Calculated properties

Sr2CdSb2 in Cmc21, (100) surface, 4.7 Å film by DFT-HSE06 => calculated smallest valence-to-conduction band gap at the same k-point 0.996 eV
ZrSnS4 in C2/c, sheet, 2 layers by rev-vdW-DF2 => conduction-band effective mass 0.54 mₑ
Y5RhAu4 (110) in P4/mmm, 10.0-Å-thick slab by DFT-HSE06 (remark: doubtful) => mean density of states in a window of roughly ±0.2 eV centred on EF 0.597 states/eV per atom
WMoC in P-3m1, neutral C monovacancy, cell size N_atoms = 24 by vdW-DF2 => mean density of states in a window of roughly ±0.4 eV centred on EF 0.546 states/eV per atom
Cd5SSeTe3 (010) in Cm, 8.9-Å-thick slab by DFT-HSE06 => calculated band gap 2.26 eV
Hf4Mn in I4/m, neutral Hf monovacancy, cell size N_atoms = 25 by DFT-r2SCAN => mean outward NN displacement Δr around the defect 0.008 Å, maximum host-atom displacement Δr_max 0.194 Å
PtNi4CuAl4 (010) in Amm2, 5.7-Å-thick slab by DFT-PBEsol => γ_surf 2.02 J m-2
CoPt2Ni3 in Cm, (010) surface, 3.9 Å film by DFT-PBEsol => mean density of states in a window of roughly ±0.2 eV centred on EF 1.569 states/eV per atom, spin polarization P close to the Fermi level -70.96 %, maximum atom-resolved spin moment 2.056 μ_B
Ga2Al3As3Sb2 (100) in Imm2, 4.1-Å-thick slab by DFT-PBEsol => electron affinity 4.00 eV
C3N in Cmmm, substitutional S on the N site, 25% S substitution by DFT (LDA) => total magnetic moment per cell 0.930 μ_B, maximum atom-resolved spin moment 0.496 μ_B
L10 NiFe in P4/mmm, substitutional Ta on the Fe site, 1 in every 16 substituted by DFT-PBEsol => mean density of states in a window of roughly ±0.4 eV centred on EF 0.800 states/eV per atom, spin polarization P close to the Fermi level -26.33 %, total magnetic moment per cell 45.78 μ_B, maximum atom-resolved spin moment 2.608 μ_B
Sr3ScIn12 in P4/mmm, Pb substituting for In (site 3 of 5), 1 in 24 by DFT-HSE06 (remark: doubtful: it includes the strain energy of another functional's geometry) => substitution energy E_sub -0.08 eV